Computed values

| formula | system | theory | mean Bader charge of Tm [e] | mean Bader charge of Hf [e] | mean Bader charge of O [e] |
|---|---|---|---|---|---|
| t-HfO<sub>2</sub>:Tm (P42/nmc) with 6.25% Tm on the cation sublattice and 1.56% charge-compensating V_O on the O sublattice | stress-free, one quasi-random Hf30Tm2O63 cell | r²SCAN+rVV10 | 2.23 | 2.74 | -1.37 |